DFT results

Task: estimate the r2SCAN+U result for PtVO4 (space group Cmmm).
Answer: heat of formation -1.62 eV atom⁻¹

Task: estimate the r2SCAN+rVV10 result for NaSrP$_3$O$_9$ (space group #2).
Answer: heat of formation -2.67 eV atom⁻¹